The band of the bend of CH bonded to two C and Ru (mixed with the C-C stretch of CH bonded to two C and Ru; the 3rd highest in wavenumber of 6 such; 2 modes per cell) at the reacting site after the step O-H* + RuCpEt(CO)2 → O-Ru(C5H5)(CO)2* + C2H6 on α-cristobalite SiO2(101) with 4.9 single silanols per nm² (1.6 nm² cell) was studied in rev-vdW-DF2 (remark: not checked against measurements; the product may have lower forms), where its IR intensity per cell with the field normal to the surface equals 0.5 km/mol.